Simulation summary

Q: What does RPBE on r2SCAN geometries give for substitutional Y on the Nb site in amorphous Ni$_{60}$Nb$_{40}$ (mean value over the sites sampled) (remark: not checked against measurements; a learned potential made the glass; only 1 site gave a value; sites were chosen for an easy hop of the host's atom)?
A: The energy gained on bringing a Nb vacancy from far away to a neighbouring site is 0.22 eV and the vacancy-mediated migration barrier into an adjacent Nb vacancy is 0.16 eV.

Q: What does RPBE on r2SCAN geometries give for substitutional Si on the Nb site in amorphous NbN (mean value over the sites sampled) (remark: not checked against measurements; a learned potential made the glass; only 2 sites gave a value; sites were chosen for an easy hop of the host's atom)?
A: The energy gained on bringing a Nb vacancy from far away to a neighbouring site is 0.11 eV and the vacancy-hop activation energy relative to Nb self-diffusion (migration barrier difference minus binding energy) is -0.20 eV.